Simulation summary

Compound	Case	Functional	Summed spin population Σρ(Ni) [electrons]	Summed spin population Σρ(O) [electrons]	Summed spin population Σρ(Zn) [electrons]
wurtzite zinc oxide	Ni replacing Zn, +1 charge state, S = 3/2, near-C3v symmetry	r2SCAN on HSE06 geometries	1.98	0.94	0.08